HSE06 predicts that a N interstitial complexed with an Y substitutional on Al (N_i–Y_Al) in AlN (charge +1, spin 1, about C1 symmetry, nucleus: N with 4 Al at 1.84 to 1.91 Å, 2.89 Å from the atom with the most spin) has a principal ¹⁴N hyperfine value (smallest in size) of 1.74 MHz, a principal ¹⁴N hyperfine value (middle in size) of 1.76 MHz, a principal ¹⁴N hyperfine value (largest in size) of 4.32 MHz and a core-polarization part of the isotropic ¹⁴N hyperfine coupling of -0.69 MHz.
r²SCAN+rVV10 predicts that an isolated Ga atom on a single MoS2 layer (remark: this method missed its lab check on metal adatoms; may depend on the cell and k-mesh) has an adsorption energy from the free atom (negative if bound) of -1.368 eV.
r²SCAN ΔSCF on HSE06 geometries predicts that an O atom (bonded to 2 Ga at 1.86 to 1.91 Å, 1 Zn at 1.93 Å and 1 In at 2.27 Å; 4.5 Å from the defect's centre; 4.8 Å into the amorphous InGaZnO4 from the interface) at an O vacancy with added 2 H (charge +2; 5.1 Å into the amorphous InGaZnO4 from the interface) in a stack of amorphous HfO2 film on amorphous InGaZnO4 (remark: atoms' shifts narrowly missed their lab check; one small model of the interface; includes a wider rearrangement of the stack; the passivant doesn't stay bonded at the defect) has a core-level O 1s binding-energy shift (relative to the same atom without the defect) of 0.71 eV.
ωB97M-V//ωB97X-D3(BJ) gives the gas-phase silylation Co(acac)2 + SiH2Cl2 → Co(SiHCl2)(acac) + Hacac (Hacac: acetylacetone (enol), acac: acetylacetonate) (remark: not checked against measurements; the saddle lies below the separated products) an activation enthalpy at 298 K (from separated reactants, quartet path) of 145.2 kJ/mol.